DFT results

| Crystal | Symmetry | Case | Theory | Remark | Result |
|---|---|---|---|---|---|
| hexagonal ZrTi6Sb6 | #191 | Mg_Ti center, substitution level 1/12 | r2SCAN | - | density of states within about 0.4 eV of the Fermi energy 0.515 states/eV per atom |
| SrPbAl2O6 | Fm-3m | - | PBEsol | - | density of states within about 0.4 eV of the Fermi energy 0.611 states/eV per atom; VRH shear modulus G 79.93 GPa; modulus of elasticity (Hill average) 205.3 GPa; max. Γ phonon freq. (computed cell) 737.8 cm⁻¹; Poisson's ratio (Hill) 0.284; aggregate compressional wave velocity V_P 6.210 km/s |
| trigonal Ta2VMoC2 | #156 | Mn_V center, substitution level 1/4 | r2SCAN | doubtful: the average over energy may be far from the value at the Fermi level itself, and can even change the other way | density of states within about 0.4 eV of the Fermi energy 0.448 states/eV per atom |
| NpAsTe | P4/nmm | Sb substituting for Te, 12.5% Sb | PBEsol | - | density of states within about 0.4 eV of the Fermi energy 2.230 states/eV per atom; spin polarisation in the vicinity of the Fermi level 88.48 %; net spin magnetization integrated over the cell 28.08 μ_B; largest atomic spin magnetic moment 3.393 μ_B |
| rhombohedral BaZn2Al | #166 | neutral Vac_Al center, periodic cell with 32 atoms | PBEsol | - | density of states within about 0.4 eV of the Fermi energy 0.648 states/eV per atom |
| hexagonal CaRuO3 | #182 | Na_Ca center, substitution level 1/6 | MS-PBEl | - | density of states within about 0.4 eV of the Fermi energy 0.548 states/eV per atom |
| trigonal YCu2As2 | #164 | - | rev-vdW-DF2 | - | density of states within about 0.4 eV of the Fermi energy 0.444 states/eV per atom |
| tetragonal Ir5Ge7 | #107 | - | r2SCAN-L | - | density of states within about 0.4 eV of the Fermi energy 0.389 states/eV per atom |
| hexagonal Zr3O | #182 | Pb_Zr center, substitution level 1/18 | vdW-DF2 | - | density of states within about 0.4 eV of the Fermi energy 0.715 states/eV per atom |
| rhombohedral La6Rh2CoPt | #146 | Pd_Rh center (next to 1 Co and 6 La), substitution level 1/8 | LDA | - | density of states within about 0.4 eV of the Fermi energy 0.764 states/eV per atom |
| tetragonal Zr2Pt3NiSi4 | #115 | neutral Vac_Si center (site 2 of 3), periodic cell with 40 atoms | SOGGA | - | density of states within about 0.4 eV of the Fermi energy 0.494 states/eV per atom |
| Pd4Pt4SiGe3 | I4mm | - | HSE06 | - | density of states within about 0.4 eV of the Fermi energy 0.150 states/eV per atom; alloy formation enthalpy from the P4/nmm parent compounds PdPtGe and PdPtSi 1.757 meV/atom |